formula; symmetry; case; theory; remark; result
LuNiGe; Pnma, #62; r2SCAN structure, axes b < a < c; r²SCAN; -; "Sharvin conductance per unit area through the (001) plane 0.350 ×10¹⁵ S/m²; Sharvin conductance per unit area through the (100) plane 0.426 ×10¹⁵ S/m²; Sharvin conductance per unit area through the (010) plane 0.610 ×10¹⁵ S/m²; Sharvin conductance per unit area through the (110) plane 0.556 ×10¹⁵ S/m²; Sharvin conductance per unit area through the (101) plane 0.396 ×10¹⁵ S/m²; Sharvin conductance per unit area through the (011) plane 0.562 ×10¹⁵ S/m²"
HfCoAs; Pnma, #62; r2SCAN structure, axes b < a < c; HSE06; its Fermi surface is small, so slight doping could change this greatly; Sharvin conductance per unit area through the (111) plane 0.0366 ×10¹⁵ S/m²
D022 Al3Hf; -; r2SCAN structure; r2SCAN + spin-orbit coupling; -; "Sharvin conductance per unit area through the (001) plane 0.468 ×10¹⁵ S/m²; Sharvin conductance per unit area through the (100) plane 0.514 ×10¹⁵ S/m²; Sharvin conductance per unit area through the (110) plane 0.460 ×10¹⁵ S/m²; Sharvin conductance per unit area through the (101) plane 0.508 ×10¹⁵ S/m²; Sharvin conductance per unit area through the (111) plane 0.467 ×10¹⁵ S/m²"
LaRu2P2; I4/mmm, #139; r2SCAN structure; PBEsol; -; "Sharvin conductance per unit area through the (001) plane 0.699 ×10¹⁵ S/m²; Sharvin conductance per unit area through the (100) plane 0.445 ×10¹⁵ S/m²; Sharvin conductance per unit area through the (110) plane 0.435 ×10¹⁵ S/m²; Sharvin conductance per unit area through the (101) plane 0.510 ×10¹⁵ S/m²; Sharvin conductance per unit area through the (111) plane 0.474 ×10¹⁵ S/m²"
hexagonal ReB2; -; -; r2SCAN + spin-orbit coupling; not checked against measurements; "Sharvin conductance per unit area through the (0001) plane 0.892 ×10¹⁵ S/m²; Sharvin conductance per unit area through the (10-10) plane 0.465 ×10¹⁵ S/m²; Sharvin conductance per unit area through the (11-20) plane 0.457 ×10¹⁵ S/m²; Sharvin conductance per unit area through the (10-11) plane 0.573 ×10¹⁵ S/m²; ⟨G/A⟩ in the ballistic limit, averaged over all plane normals 0.676 ×10¹⁵ S/m²"
IrIn3; Pnma; r2SCAN structure, axes c < a < b; PBEsol; -; "Sharvin conductance per unit area through the (001) plane 0.376 ×10¹⁵ S/m²; Sharvin conductance per unit area through the (100) plane 0.365 ×10¹⁵ S/m²; Sharvin conductance per unit area through the (010) plane 0.378 ×10¹⁵ S/m²; Sharvin conductance per unit area through the (110) plane 0.345 ×10¹⁵ S/m²; Sharvin conductance per unit area through the (101) plane 0.360 ×10¹⁵ S/m²; Sharvin conductance per unit area through the (011) plane 0.363 ×10¹⁵ S/m²"
TaReSi; P-62m, #189; r2SCAN structure; LAK; -; "Sharvin conductance per unit area through the (0001) plane 0.515 ×10¹⁵ S/m²; Sharvin conductance per unit area through the (10-10) plane 0.357 ×10¹⁵ S/m²; Sharvin conductance per unit area through the (11-20) plane 0.361 ×10¹⁵ S/m²; Sharvin conductance per unit area through the (10-11) plane 0.508 ×10¹⁵ S/m²"
orthorhombic OsB2; Pmmn; r2SCAN structure, axes a < c < b; HSE06; -; Sharvin conductance per unit area through the (111) plane 0.402 ×10¹⁵ S/m²
ScRuGe; P-62m; r2SCAN structure; r²SCAN; -; "Sharvin conductance per unit area through the (0001) plane 0.538 ×10¹⁵ S/m²; Sharvin conductance per unit area through the (10-10) plane 0.0548 ×10¹⁵ S/m²; Sharvin conductance per unit area through the (11-20) plane 0.0559 ×10¹⁵ S/m²; Sharvin conductance per unit area through the (10-11) plane 0.467 ×10¹⁵ S/m²"
T′-La2PdO4; I4/mmm; r2SCAN structure; r2SCAN + spin-orbit coupling; it has a gap, or nearly one, in some functional, so may be no metal; "Sharvin conductance per unit area through the (001) plane 0.00490 ×10¹⁵ S/m²; Sharvin conductance per unit area through the (100) plane 0.194 ×10¹⁵ S/m²; Sharvin conductance per unit area through the (110) plane 0.191 ×10¹⁵ S/m²; Sharvin conductance per unit area through the (101) plane 0.185 ×10¹⁵ S/m²; Sharvin conductance per unit area through the (111) plane 0.186 ×10¹⁵ S/m²"
Pd5In3; Pbam, #55; r2SCAN structure, axes c < a < b; r²SCAN; -; "Sharvin conductance per unit area through the (001) plane 0.505 ×10¹⁵ S/m²; Sharvin conductance per unit area through the (100) plane 0.466 ×10¹⁵ S/m²; Sharvin conductance per unit area through the (010) plane 0.467 ×10¹⁵ S/m²; Sharvin conductance per unit area through the (110) plane 0.451 ×10¹⁵ S/m²; Sharvin conductance per unit area through the (101) plane 0.487 ×10¹⁵ S/m²; Sharvin conductance per unit area through the (011) plane 0.505 ×10¹⁵ S/m²"
NaSn5; P-421m; r2SCAN structure; LAK; -; "Sharvin conductance per unit area through the (001) plane 0.0238 ×10¹⁵ S/m²; Sharvin conductance per unit area through the (100) plane 0.264 ×10¹⁵ S/m²; Sharvin conductance per unit area through the (110) plane 0.313 ×10¹⁵ S/m²; Sharvin conductance per unit area through the (101) plane 0.217 ×10¹⁵ S/m²; Sharvin conductance per unit area through the (111) plane 0.281 ×10¹⁵ S/m²"
La7Rh3; P6_3mc, #186; r2SCAN structure; r2SCAN + spin-orbit coupling; -; "Sharvin conductance per unit area through the (0001) plane 0.289 ×10¹⁵ S/m²; Sharvin conductance per unit area through the (10-10) plane 0.222 ×10¹⁵ S/m²; Sharvin conductance per unit area through the (11-20) plane 0.223 ×10¹⁵ S/m²; Sharvin conductance per unit area through the (10-11) plane 0.274 ×10¹⁵ S/m²"
Li2PtGa; F-43m; r2SCAN structure; PBEsol; -; "Sharvin conductance per unit area through the (001) plane 0.903 ×10¹⁵ S/m²; Sharvin conductance per unit area through the (110) plane 0.856 ×10¹⁵ S/m²; Sharvin conductance per unit area through the (111) plane 0.850 ×10¹⁵ S/m²"
ThMn12-type TiBe12; -; r2SCAN structure; HSE06; -; "Sharvin conductance per unit area through the (001) plane 0.778 ×10¹⁵ S/m²; Sharvin conductance per unit area through the (100) plane 0.477 ×10¹⁵ S/m²; Sharvin conductance per unit area through the (110) plane 0.506 ×10¹⁵ S/m²; Sharvin conductance per unit area through the (101) plane 0.725 ×10¹⁵ S/m²; Sharvin conductance per unit area through the (111) plane 0.692 ×10¹⁵ S/m²"
SrCu2Si2; I4/mmm; r2SCAN structure; LAK; -; "Sharvin conductance per unit area through the (001) plane 0.653 ×10¹⁵ S/m²; Sharvin conductance per unit area through the (100) plane 0.568 ×10¹⁵ S/m²; Sharvin conductance per unit area through the (110) plane 0.551 ×10¹⁵ S/m²; Sharvin conductance per unit area through the (101) plane 0.586 ×10¹⁵ S/m²; Sharvin conductance per unit area through the (111) plane 0.563 ×10¹⁵ S/m²"